Calculated properties

IrGe₄ (space group P3₁21) / LDA / density of electronic states g(E) within roughly 0.4 eV on either side of the Fermi level 0.247 states/eV per atom
MgNi2Cu3 (space group C2/m) / HSE06 / density of electronic states g(E) within roughly 0.4 eV on either side of the Fermi level 0.418 states/eV per atom
orthorhombic MnAl₆, Cu-on-Mn substitution, 1 in every 4 substituted / rev-vdW-DF2 / density of electronic states g(E) within roughly 0.4 eV on either side of the Fermi level 0.353 states/eV per atom
HfCoSi (space group Pnma) / HSE06 / density of electronic states g(E) within roughly 0.4 eV on either side of the Fermi level 0.476 states/eV per atom